- KAgZrF₆ in P312, no. 149: HSE formation energy from the elements -3.14 eV/atom
- MgSc2ZrO in P4/mmm: LDA formation energy from the elements -1.39 eV/atom
- Ba₂MgH₆ in P-3m1, no. 164: OFR2 formation energy from the elements -0.55 eV/atom
- FrRbCuAgTe₂ in C2/m, no. 12: r²SCAN+rVV10 formation energy from the elements -0.69 eV/atom
- Pb6SSe4Te in P3m1: LDA (remark: doubtful: it includes the strain energy of another functional's geometry) formation energy from the elements -0.50 eV/atom
- LaCu2Ga3 in P6/mmm: r²SCAN formation energy from the elements -0.47 eV/atom
- TaTi₂N₃ in P6₃mc, no. 186: MS1 (remark: doubtful: it includes the strain energy of another functional's geometry) formation energy from the elements -1.11 eV/atom
- Cd₅SnS₄Te₂ in P3m1, no. 156: LAK (remark: doubtful: it includes the strain energy of another functional's geometry) formation energy from the elements -0.65 eV/atom
- NbPtGe in P6₃mc, no. 186: LDA formation energy from the elements -0.50 eV/atom
- Mo₃Pd in Pm-3n, no. 223: r²SCAN formation energy from the elements 0.11 eV/atom
- IrPt₃ in Pmmm, no. 47: LDA formation energy from the elements 0.05 eV/atom
- beta-BaHfP₂O₈: AM05 (remark: doubtful: it includes the strain energy of another functional's geometry) formation energy from the elements -2.85 eV/atom
- AlInSiS in Cc: r²SCAN formation energy from the elements -0.38 eV/atom
- MgSnZn₃O₅ in Imm2, no. 44: GGA-PBEsol formation energy from the elements -1.57 eV/atom
- WMoS₄ in Amm2, no. 38: LDA (remark: doubtful: it includes the strain energy of another functional's geometry) formation energy from the elements -1.06 eV/atom
- Nb₂NiRh₃Al₆ in I4mm, no. 107: PET-OMat-S (machine-learned potential) formation energy from the elements -0.74 eV/atom